Computed values

At the r²SCAN level, a Ga atom (bonded to 4 O; 3.15 Å from the defect) at interstitial H (charge -1; as H on metal; nearest metals Ga at 1.6 Å, In at 2.9 Å, Zn at 2.9 Å, In at 3.1 Å and Zn at 3.1 Å) in underdense amorphous InGaZnO4 of density 4.75 g/cm³ (remark: such values missed their lab check; a learned potential made the glass; the structure isn't a minimum in HSE06; usually not the lowest form at this charge; includes a lasting rearrangement of the glass) shows a C_Q(⁷¹Ga) of -19.9 MHz and an asymmetry parameter η of the electric field gradient tensor of 0.12.